Compound; Symmetry; Method; Result
Na3Y3US8; R-3m; DFT (r2SCAN); "mean Bader charge on sodium atoms 0.87 e; mean Bader charge on yttrium atoms 2.04 e; mean Bader charge on uranium atoms 2.12 e; mean Bader charge on sulfur atoms -1.36 e"
Ba2CaS3; P-3m1; r2SCAN+rVV10; "C11 84.2 GPa; C12 28.9 GPa; C13 36.4 GPa; C33 85.1 GPa; C44 39.5 GPa; C14 10.9 GPa"